First-principles data

Crystal & System & Theory & Remark & Shortest adsorbate–surface Cl–In distance [Å] & Shortest adsorbate–surface Ta–O distance [Å] & Maximum change in Ta–Cl bond length upon adsorption [Å] \\
\hline
TaCl₅ on fluorinated cubic bixbyite In₂O₃(111) with F_br at 3.4 nm⁻² & undissociated, 0.56 molecules/nm² & r2SCAN+rVV10 & a bond of the surface opens & 2.50 & 1.92 & 0.310 \\